Task: estimate the HSE06 on r²SCAN geometries result for an In atom (bonded to 5 O and 1 H; to 6 O without the defect; 1.93 Å from the defect) at an O vacancy holding one H (charge -1; as H on metal; the missing O was bonded to 1 In, 1 Ga and 1 Zn; nearest metals Zn at 1.6 Å, In at 2.0 Å, Ga at 2.5 Å, Zn at 3.1 Å and Zn at 3.5 Å) in amorphous InGaZnO4 (cooled at 270 K/ps) (remark: such values missed their lab check, which had only other elements; a learned potential made the glass; it may ionize in a larger cell; metals trap two of the electrons, and in HSE06 such forms are almost never as stable as charge +1; includes a lasting rearrangement of the glass).
Answer: indium-115 quadrupolar coupling C_Q 200 MHz

Q: What does CCSD(T)//ωB97X-D3(BJ) give for dissociative electron ionisation of an isolated AlFI2 molecule into AlFI⁺, atomic iodine and 2 outgoing electrons (remark: not checked against measurements)?
A: The thermochemical onset at 0 K is 11.12 eV.